Computed values

W–4Os strained −1% glide
functional: PBE in a virtual crystal
remark: counted from the easy core
energy of the hard core: 128 meV per b

tetragonal Pt2B2N [#139]
functional: DFT-PBE
net magnetic moment: 0.00 μB/atom

GdY2Pd3 [P4/mmm]
functional: DFT-r2SCAN
formation energy: -0.86 eV/atom

LaSeBr [R-3m]
functional: r2SCAN+rVV10
density: 5.33 g/cm³
energy above competing phases: 59 meV/atom
cohesive energy: 5.08 eV/atom

rhombohedral Tl2TiTeO6 [#146]
functional: rev-vdW-DF2
volume: 17.4 Å³/atom

rhombohedral CuCd7Rh15TiO32 [#160]
functional: DFT-r2SCAN
density: 7.30 g/cm³
energy above competing phases: 17 meV/atom
cohesive energy: 4.49 eV/atom

Er4Ni2CdSn [I4/mcm]
functional: DFT-r2SCAN
formation energy: -0.55 eV/atom

silicon containing 10^19.4 boron atoms per cm³ and grown at 900 °C
functional: VASP (PBEsol with hybrid band edges)
log10 of the holes per cm³: 19.40
acceptor level: 0.0274 eV
supersaturation: 0.0196 eV

(1 3 -1)-oriented monoclinic WMo7N12 surface [#5]
functional: DFT-r2SCAN
surface energy: 2.59 J/m2

Cs2Ba5Au11Sn2 [R-3m], (0001) surface
functional: DFT-PBE
surface energy: 0.40 J/m2

trigonal LiPdZrTe4 [#156]
functional: r2SCAN+rVV10
net magnetic moment: 0.00 μB/atom

CdTe doped to 10^19.2 atoms/cm³ with arsenic and to 10^18.8 atoms/cm³ with chlorine (grown at 1000 °C, anion share 0.3)
functional: HSE (33% exact exchange) with PBEsol spin-orbit shift
acceptor level: 0.0821 eV

hexagonal LiBaBi [#194]
functional: r2SCAN+rVV10
net magnetic moment: 0.00 μB/atom

triclinic Cs3Rb4GdO5 [#1]
functional: DFT-r2SCAN
calculated band gap: 2.15 eV

tetragonal PbTh(PO4)2 [#119]
functional: DFT-r2SCAN
volume: 13.7 Å³/atom

cubic CaLuPt2 [#225]
functional: DFT-r2SCAN
net magnetic moment: 0.00 μB/atom